Computed values

1. HI* + F* → HF* + I* on Ir(111) (13.6 F/nm² precoverage), supercell area of 1.03 nm²: harmonic transition-state theory on r2SCAN+rVV10//rev-vdW-DF2 (remark: the same calculation in rev-vdW-DF2 missed its lab check on clean surfaces' barriers; an adsorbed state may be short-lived; the path may rise further; only an estimate, as no saddle converged; may be too fast, as any rise to the separated fragments isn't counted) log10 of the forward rate constant in s⁻¹ (200 °C, per site at unit coverages) 13.0, log10 of the forward rate constant in s⁻¹ (300 °C, per site at unit coverages) 13.1, log10 of the forward rate constant in s⁻¹ (400 °C, per site at unit coverages) 13.1